- η-carbide-type Cu2OTi4, H_O, 1 in 4: MACE-MPA-0 (machine-learned potential) substitutional energy 5.11 eV
- Ge3Sn5 (Fmm2): r2SCAN meta-GGA atomic volume 30.4 Å^3/atom
- CuO3Y (Pbcm), N_O (next to 2 Cu), 1 in 24: r2SCAN+D3(BJ)-ATM net spin magnetisation per cell 1 μB, maximum atom-resolved spin moment 0.680 μB
- V (Im-3m): WC average DOS within approximately ±0.4 eV of the Fermi level 1.665 states/eV per atom